ordered Sn0.25Si0.25Ge0.5 in No. 31; PBE+D3(BJ) (remark: doubtful: it includes the strain energy of another functional's geometry); E_form 0.06 eV per atom
CuGaI4 in I-4, Ni substituting for Cu, 1 in 5; PET-OMat-S (machine-learned potential); substitution energy 0.85 eV